Simulation summary

| Crystal | Symmetry | System | Method | Result |
|---|---|---|---|---|
| tetragonal ordered Mg0.2Zn0.8Te | I-4, no. 82 | temperature: 600, bands: hse06, carriers: electrons, doping: 19 | strained cells' stresses (r2SCAN+rVV10) | longitudinal modulus, as AMSET was given it 78 GPa |
| cubic Zr4Pt2N | Fd-3m, no. 227 | (111) surface plane | r2SCAN+rVV10 | surface energy 2.40 J/m² |